HSE06 at r2SCAN's lattice gives a substitutional chlorine impurity at the oxygen site (ClO) in alpha-aluminum(III) oxide (space group R-3c) (charge state +1, C2 symmetry) a ⟨d(Cl–Al)⟩ over 2 Al neighbors of the defect Cl of 2.128 Å.